{"compound": "InGaZnO4 (amorphous)", "system": "O atom (bonded to 1 In, 1 Ga and 1 Zn; 3.28 Å from the defect) at an O vacancy (charge +2; the missing O was bonded to 3 In and 1 Zn; nearest metals In at 2.1 Å, Zn at 2.2 Å, In at 2.4 Å, In at 2.9 Å and Ga at 3.0 Å)", "method": "HSE06 on r²SCAN geometries", "remark": "such values missed their lab check; a learned potential made the glass", "C_Q(¹⁷O) [MHz]": 5.35}